DFT results

crystal & symmetry & case & functional & remark & ΔE$_{f}$ [eV atom⁻¹] \\
\hline
hexagonal FeCo$_{4}$ intermetallic & No. 187 & - & r²SCAN & doubtful: it includes the strain energy of another functional's geometry & 0.07 \\
orthorhombic Ag$_{2}$GeS$_{4}$Sr & No. 23 & - & LDA & doubtful: it includes the strain energy of another functional's geometry & -0.80 \\
monoclinic BaZnP (barium zinc phosphide) & No. 12 & - & r2SCAN+SOC & - & -0.86 \\
tetragonal YPd$_{5}$Sn intermetallic & No. 123 & - & PBEsol & - & -0.70 \\
monoclinic La$_{4}$Zn$_{4}$AlIn$_{3}$ intermetallic & No. 6 & - & MACE-MPA-0 (machine-learned potential) & - & -0.46 \\
monoclinic I$_{2}$OY$_{2}$ & No. 12 & - & MACE-MPA-0 (machine-learned potential) & doubtful: it includes the strain energy of another functional's geometry & -2.09 \\
PuZnPd & Imma & - & LDA & doubtful: it includes the strain energy of another functional's geometry & -0.41 \\
monoclinic Nb$_{2}$PdS$_{4}$Se$_{2}$ & No. 12 & 2D sheet, 1-layer-thick film & r2SCAN+D3(BJ)-ATM & - & -0.90 \\
ZrNiPt7 & Fmm2 & - & r²SCAN & - & -0.53 \\
KScSeS & C2/m & - & MACE-MPA-0 (machine-learned potential) & - & -1.68 \\
trigonal NiP$_{2}$Si & No. 156 & - & r2SCAN+rVV10 & - & -0.27 \\
monoclinic CuSScSe & No. 12 & - & PET-OMat-S (machine-learned potential) & - & -1.20 \\
B7N4P3 & Imm2 & - & HSE06 & doubtful: it includes the strain energy of another functional's geometry & -0.47 \\
CuNi2In & Cmcm & - & AM05 & doubtful: it includes the strain energy of another functional's geometry & -0.08 \\
triclinic CsSSnTe$_{2}$ & No. 2 & - & PBEsol & - & -0.58 \\
monoclinic TaV$_{5}$C$_{4}$ (tantalum vanadium carbide) & No. 12 & - & PBEsol & - & -0.53 \\
orthorhombic As$_{2}$In$_{5}$Sb$_{3}$ & No. 44 & - & rMS-RPBEl & doubtful: it includes the strain energy of another functional's geometry & -0.15 \\
monoclinic Ga$_{2}$InSeTe$_{2}$ & No. 8 & - & PET-MAD-S 1.6+D3(BJ) (machine-learned potential) & - & -0.49 \\
BaSrH2Br4 & Pm & - & rSCAN & doubtful: it includes the strain energy of another functional's geometry & -1.93 \\
tetragonal VPd$_{2}$Ag intermetallic & No. 123 & - & r²SCAN & - & -0.17 \\
tetragonal Ta$_{2}$NbSi$_{2}$ (tantalum niobium silicide) & No. 127 & - & MS-B86bl & doubtful: it includes the strain energy of another functional's geometry & -0.54 \\
orthorhombic Cu$_{2}$S$_{3}$Si & No. 44 & - & MS0 & doubtful: it includes the strain energy of another functional's geometry & -0.41 \\
RhCu5 & R32 & - & r²SCAN & - & 0.03 \\
Ga3P2Sb & Cm & - & r²SCAN & - & -0.35 \\
Ta5Rh & P4/mmm & - & r²SCAN & - & -0.20 \\
rhombohedral BaAuZnIn intermetallic & No. 160 & - & r2SCAN+SOC & doubtful: it includes the strain energy of another functional's geometry & -0.51 \\
monoclinic Bi$_{4}$SSe$_{5}$ & No. 8 & - & LDA & doubtful: it includes the strain energy of another functional's geometry & -0.36 \\
tetragonal Be$_{2}$SeTe & No. 122 & - & PBEsol & - & -0.55 \\
monoclinic CGe$_{2}$La$_{2}$NZn$_{4}$ & No. 12 & - & PBEsol & - & -0.35 \\
Mo3CAs & Cmcm & - & HSE06 & - & -0.09 \\
orthorhombic Hg$_{3}$STe$_{2}$ & No. 44 & - & vdW-DF-cx & doubtful: it includes the strain energy of another functional's geometry & -0.09 \\
monoclinic Pb$_{4}$SSe$_{2}$Sn$_{4}$Te$_{5}$ & No. 12 & - & HSE06 & - & -0.39 \\